First-principles data

HISS run on missing O atom with F added, near the boundary of amorphous SiO₂ on amorphous InGaZnO₄ (model 2), 0.5 Å into the a-SiO₂ from interface 2 (remark: one site in one model; shallow levels aren't counted; includes a wider rearrangement of the stack) finished: stable charge across the gap of amorphous InGaZnO4 = 1 e
HSE run on missing O atom near the interface of amorphous Al₂O₃ with amorphous InGaZnO₄, 0.6 Å into the a-Al₂O₃ from interface 1 (remark: one site in one model; shallow levels aren't counted; a lower structure may be missing) finished: stable charge across the gap of amorphous InGaZnO4 = 2 e